gamma′-Fe4N in Pm-3m
functional: r²SCAN with spin-orbit coupling in second variation
orbital contribution μ_L to the moment of the most magnetic atom in r²SCAN: 0.052 μB

Co2InGe in Fm-3m, #225
functional: r2SCAN
volume: 13.5 Å³ per atom

Ba4Mo3O10 in I4/mmm, #139
functional: r²SCAN+U
modulus of rigidity (G): 58 GPa
elastic modulus: 152 GPa

Zr3N in P6322
functional: the RPA on the bulk modulus (on r²SCAN's orbitals)
RPA bulk modulus: 146 GPa

NaSrP in F-43m, #216
functional: r2SCAN
formation energy: -0.97 eV/atom

tulameenite (FePt2Cu)
functional: r2SCAN
site magnetic moment (max.): 3.50 μB
μ_0M_s: 0.00 T
absolute DOS spin polarization at E_F: 0.00 %
min(E_non-FM) − E_FM: -142 meV per magnetic atom

Gd3Ni6Ga2 in Im-3m, #229, double counting: fixed, bands: pbesol, kelvin: 600
functional: PBEsol+DMFT at 600 K with a fixed double counting, paramagnetic
energy gap from paramagnetic DMFT: 0.0 eV
mass enhancement m*/m from DFT+DMFT: 1.15
Sommerfeld constant per formula unit calculated within DMFT: 25.7 mJ/(mol K²)
maximum single-axis long-lived local moment of the paramagnetic phase from DMFT: 0.05 μB
maximum root-mean-square z component of the instantaneous local moment in DMFT: 1.01 μB

Ag3SbTe3 in Pnma
functional: r²SCAN+rVV10
B_0: 24 GPa

ordered Ba0.2Sr0.8O in R-3m, #166
functional: derived from diffusion Monte Carlo on cohesion (with LDA's fixed nodes) and from the RPA on formation and cohesion (on r²SCAN's orbitals)
cohesive energy missed by the RPA: 0.13 eV/atom

CrMoF6 in R-3, #148
functional: r²SCAN+U
site magnetic moment (max.): 2.38 μB
μ_0M_s: 0.00 T
min(E_non-FM) − E_FM: -8 meV per magnetic atom

BaPdS2 in Cmcm, #63
functional: r2SCAN
remark: the crystal is unstable
decomposition energy for release of solid S: 0.82 eV per S atom

PbPdO2 in Imma
functional: r²SCAN+rVV10
crystallographic density D_x: 9.59 g/cm3
energy relative to competing phases: -22 meV per atom
cohesion energy: 4.25 eV/atom
electronic DOS g(E_F): 0.02 per eV per atom